Computed values

rhombohedral KLiNaP in R3m by PBEsol+D3(BJ) (remark: doubtful: it includes the strain energy of another functional's geometry) → formation energy -0.4 eV per atom
orthorhombic Al5Ga in Cmmm by OFR2 → formation energy 0.0 eV per atom
triclinic BiNbO4 (bismuth orthoniobate) in P-1 by PBEsol → formation energy -2.2 eV per atom
CuPt3 in Pmmm by LDA → formation energy 0.0 eV per atom